Calculated properties

Task: estimate the LDA result for cubic perovskite TiCaO₃.
Answer: average electron effective mass 0.50 m₀

Q: What does PBEsol give for TiGeO₄ in P4̄2₁m, No. 113?
A: The average electron effective mass is 1.33 m₀.

Task: estimate the GLLB-SC result for SiC₃ in Imm2, No. 44.
Answer: average electron effective mass 0.56 m₀

Task: estimate the vdW-DF2 result for AlGaCu₂S₄ in I4̄, No. 82 ((001) in-plane biaxial strain of +0.75%).
Answer: average electron effective mass 0.17 m₀

Q: What does LDA give for Zn₃CdS₂Se₂ in P3m1, No. 156 (-3.6% equibiaxial strain in (0001), other strain components zero)?
A: The average electron effective mass is 0.09 m₀.

Task: estimate the PBE+D3(BJ) result for MoWS₃Se in P3m1, No. 156 ((0001) in-plane biaxial strain of +1.2%).
Answer: average electron effective mass 0.58 m₀

Task: estimate the PBEsol result for NbLiO₃ in C2/m, No. 12 (remark: doubtful).
Answer: average electron effective mass 1.53 m₀

Task: estimate the PBE result for an isolated sheet of ordered Cd₀.₅Zn₀.₅F₂.
Answer: average electron effective mass 0.56 m₀

Task: estimate the r2SCAN result for ScGe₂SbTe₅ in P3m1, No. 156 ((0001) in-plane biaxial strain of +1.5%).
Answer: average electron effective mass 0.25 m₀

Q: What does revPBE+D3(BJ) give for AlGaIn₂S₆ in P6̄m2, No. 187 (under 2 GPa pressure)?
A: The average electron effective mass is 0.12 m₀.

Task: estimate the PBE result for InScLa₂O₆ in P2₁/c, No. 14 (applied [010]–[001] shear of +3.38%).
Answer: average electron effective mass 0.59 m₀

Task: estimate the GLLB-SC result for β-SbO2 in C2/c.
Answer: average electron effective mass 0.83 m₀